Computed values

compound, space group, system, theory, DOS near E_F (about ±0.2 eV) [states/eV per atom]
Zr6Ga2Al, -, "(10-10) film, about 13 Å thick (on the ordered crystal's own axes), with Si for the outermost Ga", N12, 1.296
La2Pd6Zn(10-11), P-3m1, 7.6 Å film, BEEF-vdW, 0.321
SrMgAu2Ge2(11-20), P-3m1, 4.4 Å film, TM, 0.385
BaRh2Ge2, I4/mmm, "(101) surface, 7.9 Å film", GGA-PBEsol, 0.685